Simulation summary

optB86b-vdW run on bilayer of α-In2Se3-type In2S3 (fourfold side down) on α-In2Se3-type In2S3 (fourfold side up) in AcBbA AcCbA stacking, stacking listed bottom to top, anions in uppercase (remark: not checked against measurements; a layer's own planes slip at some shifts, so it may keep its form only by symmetry; sensitive to the choice of valence shells) finished: energy relative to AcBbA BaAcB stacking = 90.21 meV per unit cell, d_int (distance between the layers' facing atomic planes) = 3.683 Å
LDA run on bilayer of α-In2Se3-type Ga2Se3 (fourfold side down) on α-In2Se3-type Ga2Se3 (fourfold side up) in AcBbA CbBaC stacking, stacking listed bottom to top, anions in uppercase (remark: not checked against measurements) finished: energy relative to AcBbA BaAcB stacking = -4.60 meV per unit cell, d_int (distance between the layers' facing atomic planes) = 3.054 Å, interlayer shear frequency ωS in the rigid-layer model = 13.9 1/cm, ω_LBM (rigid layers) = 21.8 1/cm